Simulation summary

At the HSE06 hybrid DFT level, C₂₂H₂₄CuN₆O₁₀ in P1̄, no. 2 shows a calculated band gap of 4.10 eV.

According to r2SCAN meta-GGA, Al₂LaO₇Sr₂ in I4/mmm, no. 139 has a magnetisation of 0.081 T and a spin polarisation at Fermi level of -96 %.

At the r2SCAN+rVV10 level, La₂NdTe₆Tl₃ in C2/m, no. 12 shows a distance to the next valence band of 0.85 eV.

At the r2SCAN meta-GGA level, S₃SnSr in Pnma, no. 62 shows an electron density of states mass of 1.3 m_e, an effective density of conduction states at 300 K of 3.6e+19 per cm³, a distance to the next conduction band of 0.00 eV, a hole mass of 1.0 m_e, a hole density of states mass of 3.2 m_e and an effective density of valence states at 300 K of 1.4e+20 per cm³.

According to r2SCAN meta-GGA, Mn₃Rh₄Sb in I4/mmm, no. 139 has a volume of 14.7 Å³ per atom.

According to r2SCAN+rVV10, AuSe₃Te₄Y₈ in R3̄m, no. 166 has a mean Bader charge (Y) of 1.70 e, a mean Bader charge (Au) of -2.67 e, a mean Bader charge (Te) of -1.48 e and a mean Bader charge (Se) of -1.67 e.

According to r2SCAN meta-GGA, InNbTa₄ in C2/m, no. 12 has a mean interband ε2 from 800 to 2500 nm of 48.

At the r2SCAN+rVV10 level, the 121Sb Mössbauer spectrum of Ba5IrSb2 in Pnma shows an isomer shift against InSb (Sb) of 1.18 mm/s, a quadrupole coupling (Sb) of -2.32 mm/s, a field gradient Vzz (Sb) of 5.29 ×10²¹ V/m² and a field gradient's asymmetry (Sb) of 0.32.